Simulation summary

AlCu in P2₁/m (+2% biaxial strain in the (010) plane, other dimensions held) was studied in PET-MAD-S 1.6 (machine-learned potential), where its E_strain equals 7.587 meV atom⁻¹ and its mean in-plane normal stress in the tension-positive convention equals 4.310 GPa.
MgZnO₂ in P3m1 (+1.6% uniaxial strain along [0001]) was studied in DFT-PBE, where its E_strain equals 1.129 meV atom⁻¹ and its applied uniaxial stress (σ > 0 for tension) equals 2.023 GPa.
Zn₂SSe in P4̄m2 (+3% biaxial strain in the (100) plane, other dimensions held) was studied in Stillinger-Weber (force field), where its E_strain equals 22.23 meV atom⁻¹ and its mean in-plane normal stress in the tension-positive convention equals 5.271 GPa.
Within SevenNet-l3i5 (machine-learned potential), ScTaIn₂As₂ in F222 (+2.25% biaxial strain in the (001) plane, other dimensions held) is found to have an E_strain of 13.28 meV atom⁻¹ and a mean in-plane normal stress in the tension-positive convention of 4.593 GPa.
CsRbZrCl6 in F-43m (-0.8% uniaxial strain along [110]) was studied in DFT-PBE, where its E_strain equals 0.129 meV atom⁻¹ and its applied uniaxial stress (σ > 0 for tension) equals -0.102 GPa.
Within PET-MAD-S 1.6 (machine-learned potential), Sc₈AlInN₁₀ in P2/m (+3% biaxial strain in the (001) plane) is found to have an E_strain of 28.43 meV atom⁻¹ and a mean in-plane normal stress in the tension-positive convention of 12.98 GPa.
Within DFT-PBE, tetragonal zircon BiVO₄ (+2.4% biaxial strain in the (001) plane) is found to have an E_strain of 7.353 meV atom⁻¹ and a mean in-plane normal stress in the tension-positive convention of 3.258 GPa.
Within PET-OMat-S+D3(BJ) (machine-learned potential), SnO in Pmn2₁ (+1% uniaxial strain along [001]) is found to have an E_strain of 0.032 meV atom⁻¹ and an applied uniaxial stress (σ > 0 for tension) of 0.080 GPa.
Within PET-MAD-S 1.6 (machine-learned potential), Y3TaO7 in C2221 (+3.38% shear strain between [010] and [001]) is found to have an E_strain of 4.711 meV atom⁻¹ and a shear component of the stress tensor of 3.373 GPa.
Within SevenNet-l3i5+D3(BJ) (machine-learned potential), Zr2FeSe2S2 in Cm (+1% biaxial strain in the (001) plane, other dimensions held) is found to have an E_strain of 1.864 meV atom⁻¹ and a mean in-plane normal stress in the tension-positive convention of 1.452 GPa.
Within SCAN, Na2BiSbO6 in R3 (+1% biaxial strain in the (0001) plane, other dimensions held) is found to have an E_strain of 2.115 meV atom⁻¹ and a mean in-plane normal stress in the tension-positive convention of 2.766 GPa.
SiC3 in P-4m2 (+4.5% biaxial strain in the (001) plane) was studied in DFT (LDA), where its E_strain equals 57.14 meV atom⁻¹ and its mean in-plane normal stress in the tension-positive convention equals 24.28 GPa.
Within PET-OMAD-S (machine-learned potential), sinoite (Si₂N₂O) (-1.2% biaxial strain in the (010) plane) is found to have an E_strain of 3.312 meV atom⁻¹ and a mean in-plane normal stress in the tension-positive convention of -3.648 GPa.
Within PET-OMat-S (machine-learned potential), Cs₂CdPbBr₆ in Fm3̄m (-2% biaxial strain in the (001) plane) is found to have an E_strain of 4.782 meV atom⁻¹ and a mean in-plane normal stress in the tension-positive convention of -1.020 GPa.
Ti₄CdAlC₂ in P6̄m2 (+0.8% biaxial strain in the (10-10) plane) was studied in PET-OMAD-S (machine-learned potential), where its E_strain equals 1.390 meV atom⁻¹ and its mean in-plane normal stress in the tension-positive convention equals 1.959 GPa.
Hf₃Ge₂ in P4/mbm (+2.4% uniaxial strain along [110]) was studied in PET-MAD-S 1.6 (machine-learned potential), where its E_strain equals 4.259 meV atom⁻¹ and its applied uniaxial stress (σ > 0 for tension) equals 3.125 GPa.
Within DFT-PBE, a sheet of TiMo3S6Se2 (+1% biaxial strain in its plane) is found to have an E_strain of 2.141 meV atom⁻¹ and an average in-plane stress σ2D (+ tensile, − compressive) of 1.255 N/m.
Within SevenNet-0 (machine-learned potential), In5Ga2PAs6 in R3m (-1.5% biaxial strain in the (0001) plane) is found to have an E_strain of 3.623 meV atom⁻¹ and a mean in-plane normal stress in the tension-positive convention of -1.428 GPa.
Within PET-OMat-S+D3(BJ) (machine-learned potential), Bi₃SbSeTe₅ in Cm (+2% biaxial strain in the (100) plane, other dimensions held) is found to have an E_strain of 6.611 meV atom⁻¹ and a mean in-plane normal stress in the tension-positive convention of 1.573 GPa.
Hf₃ZrO₈ in P1 (+0.75% shear strain between [010] and [001]) was studied in SevenNet-0 (machine-learned potential), where its E_strain equals 0.176 meV atom⁻¹ and its shear component of the stress tensor equals 0.640 GPa.
Rb₂SiF₆ in Fm3̄m (-1% uniaxial strain along [111]) was studied in PET-MAD-S 1.6 (machine-learned potential), where its E_strain equals 0.161 meV atom⁻¹ and its applied uniaxial stress (σ > 0 for tension) equals -0.308 GPa.
Within PET-OMAD-S (machine-learned potential), Na₂CO₃ in P6₃/mmc (+4.5% biaxial strain in the (0001) plane, other dimensions held) is found to have an E_strain of 20.58 meV atom⁻¹ and a mean in-plane normal stress in the tension-positive convention of 5.272 GPa.
Within PET-OMAD-S (machine-learned potential), YSc₄N₅ in R3̄m (-1.5% biaxial strain in the (0001) plane) is found to have an E_strain of 7.860 meV atom⁻¹ and a mean in-plane normal stress in the tension-positive convention of -7.228 GPa.
Within DFT-PBEsol, ilmenite CdSnO₃ in R3̄ (-1.5% biaxial strain in the (0001) plane, other dimensions held) is found to have an E_strain of 8.054 meV atom⁻¹ and a mean in-plane normal stress in the tension-positive convention of -6.415 GPa.